{"formula": "ordered AlTa0.5Nb0.5O4", "sg": "Cm", "xc": "PW91", "mean electron mass [electron masses]": 1.42}
{"formula": "lithium zinc nitride LiZnN", "sg": "P-43m", "xc": "DFT-PBEsol", "mean electron mass [electron masses]": 0.14}
{"formula": "ZnSnSi2O7", "sg": "C2", "xc": "DFT (r2SCAN)", "mean electron mass [electron masses]": 0.40}
{"formula": "CdZnGeO4", "sg": "Imma", "case": "(010) biaxial strain, ε = +1%", "xc": "DFT-PBEsol", "mean electron mass [electron masses]": 0.19}
{"formula": "magnesium nickel oxide MgNi3O4", "sg": "R-3m", "xc": "DFT-PBEsol", "mean electron mass [electron masses]": 1.19}
{"formula": "magnesium zinc oxide MgZn5O6", "sg": "R3", "xc": "DFT-PBE", "mean electron mass [electron masses]": 0.19}
{"formula": "Zn2CdGa2GeO8", "sg": "Cm", "xc": "WC", "mean electron mass [electron masses]": 0.15}
{"formula": "GeSi2O6", "sg": "C222", "case": "(010) biaxial strain, ε = -1.6%", "xc": "DFT-PBEsol", "mean electron mass [electron masses]": 0.55}
{"formula": "Ca2H3PO6", "sg": "P-62m", "case": "+2.4% [0001] uniaxial strain", "xc": "DFT (LDA)", "mean electron mass [electron masses]": 0.48}
{"formula": "alpha-quartz SiO2", "sg": "P3221", "case": "(0001) biaxial strain, ε = -2.4%", "xc": "DFT-PBE", "mean electron mass [electron masses]": 0.49, "experimental value": "SiO2 (amorphous): electron mass = 0.5 m_e (film, tunnelling effective mass, thermally grown thin oxide, Fowler-Nordheim tunnelling)"}
{"formula": "molybdenum oxide MoO3", "case": "two-dimensional structure", "xc": "DFT-PBE", "mean electron mass [electron masses]": 0.66}
{"formula": "tantalum vanadium oxide Ta3VO10", "sg": "Pm", "xc": "DFT-PBE", "mean electron mass [electron masses]": 0.71}
{"formula": "tin chloride SnCl4", "sg": "P2/c", "case": "(001) biaxial strain, ε = +1.6%", "xc": "r²SCAN+D3(BJ)", "remark": "doubtful", "mean electron mass [electron masses]": 0.87}
{"formula": "yttrium aluminum nitride YAlN2", "sg": "P3m1", "xc": "DFT-PBEsol", "mean electron mass [electron masses]": 0.25}
{"formula": "ordered W0.5Mo0.5O2", "sg": "P-6m2", "xc": "DFT (r2SCAN)", "mean electron mass [electron masses]": 0.64}
{"formula": "Ag3PS3", "sg": "R3c", "case": "constrained to the Ag3AsS3 lattice", "xc": "DFT-PBE", "mean electron mass [electron masses]": 0.48}